| compound | case | method | remark | shortest Hf–H distance between the molecule and an inhibitor (Hf in the molecule, H in the inhibitor) [angstrom] | vertical distance of the precursor's Hf above the undisturbed layer's highest heavy atom [angstrom] | total Bader charge of the adsorbed molecule [e] |
|---|---|---|---|---|---|---|
| non-crystalline HfO2 with 6.7 surface OH groups per square nanometer | (cyclopentadienyl)tris(dimethylamido)hafnium adsorbed on a full inhibitor layer of ethanethiol (bound by EtSH + OH* → C2H5S* + H2O; 3.3 per nm²), 1.19 nm² surface unit cell | r2SCAN+rVV10 | one patch of a glass that a learned potential made | 2.89 | 1.8 | 0.03 |